Computed values

We ran r²SCAN on a V_O-W_Hf pair in monoclinic hafnia in P2_1/c and found that its binding energy (positive if they attract) (W_Hf(+2) + v_O(+2) → W_Hf–v_O(+4)) is -0.75 eV, its binding energy (positive if they attract) (W_Hf(+1) + v_O(+2) → W_Hf–v_O(+3)) is -0.12 eV, its binding energy (positive if they attract) (W_Hf(0) + v_O(+2) → W_Hf–v_O(+2)) is 0.28 eV, its binding energy (positive if they attract) (W_Hf(0) + v_O(+1) → W_Hf–v_O(+1)) is 0.63 eV, its binding energy (positive if they attract) (W_Hf(0) + v_O(0) → W_Hf–v_O(0)) is 0.88 eV and its binding energy (positive if they attract) (W_Hf(-1) + v_O(0) → W_Hf–v_O(-1)) is 1.24 eV.